Q: What does PBEsol on rescaled r²SCAN geometries give for interstitial O in PtAl2 [Fm-3m] (another low site, O next to 3 Al, host Pt displaced off the lattice sites, 1.15 Å from the nearest ideal Pt site) (remark: not checked against measurements; the lowest interstitial has a host atom off its site, which may take a high barrier to reach)?
A: The energy relative to r2SCAN's most stable site (O next to 3 Al, host Pt displaced off the lattice sites), without zero-point energy is 0.00 eV.

Q: What does r²SCAN+rVV10 on rescaled r²SCAN geometries give for a Hᵢ center in Ti₃SiC₂ [P6₃/mmc] (another low site, H next to 3 Ti and 3 Si and 1 C, 2.03 Å from the nearest ideal Si site) (remark: not checked against measurements)?
A: The E − E_ref (no ZPE, ref. = most stable site in r2SCAN, with H adjacent to 2 Ti + 3 Si) is 0.08 eV.

Q: What does RPBE on rescaled r²SCAN geometries give for a Sᵢ center in TaN [P6̄2m] (another low site, S takes a site of N and pushes that atom out, S next to 5 Ta and 3 N, host N displaced off the lattice sites, 0.20 Å from the nearest ideal N site) (remark: not checked against measurements; the small cell strains the interstitial, raising its energy)?
A: The ZPE-uncorrected site energy measured from the r2SCAN-preferred sulfur site (coordination of 5 Ta and 6 N, host nitrogen displaced off the lattice sites) is 0.01 eV.

Task: estimate the RPBE on rescaled r²SCAN geometries result for interstitial He in TiAl [P4/mmm] (another low site, He next to 2 Ti and 2 Al, 1.57 Å from the nearest ideal Ti site) (remark: not checked against measurements; run without spin, though r2SCAN would give the crystal moments).
Answer: E − E_ref (no ZPE, ref. = most stable site in r2SCAN, with He adjacent to 1 Ti + 4 Al) 0.11 eV

Task: estimate the PBEsol on rescaled r²SCAN geometries result for interstitial Br in Ni2Si [Pnma] (another low site, Br takes a site of Si and pushes that atom out, Br next to 10 Ni and 1 Si, one Si atom moved from its own site to a site of Ni, host Ni displaced off the lattice sites, 0.19 Å from the nearest ideal Si site) (remark: not checked against measurements; the whole cell distorts with the interstitial, so it may depend much on the cell's size; the small cell strains the interstitial, raising its energy).
Answer: energy difference from r2SCAN's most stable Br site with 9 Ni plus 1 Si neighbors and off-lattice host Si/Ni, excluding ZPE -0.03 eV

Q: What does r²SCAN+rVV10 on rescaled r²SCAN geometries give for an Arᵢ center in Ni₃Si [Pm3̄m] (another low site, Ar takes a site of Si and pushes that atom out, Ar next to 10 Ni and 2 Si, host Si displaced off the lattice sites, 0.53 Å from the nearest ideal Si site) (remark: not checked against measurements; the lowest interstitial has a host atom off its site, which may take a high barrier to reach; the small cell strains the interstitial, raising its energy)?
A: The energy relative to r2SCAN's most stable site (Ar next to 11 Ni and 1 Si, one Si atom moved onto a site of Ni, host Ni displaced off the lattice sites), without zero-point energy is 0.07 eV.

Task: estimate the PBEsol on rescaled r²SCAN geometries result for an Iᵢ center in Ni₂Al₃ [P3̄m1] (another low site, I next to 6 Al and 4 Ni, host Al/Ni displaced off the lattice sites, 0.71 Å from the nearest ideal Al site) (remark: not checked against measurements; the lowest interstitial has a host atom off its site, which may take a high barrier to reach).
Answer: ZPE-uncorrected site energy measured from the r2SCAN-preferred iodine site (coordination of 6 Ni and 6 Al, host aluminum displaced off the lattice sites) 0.11 eV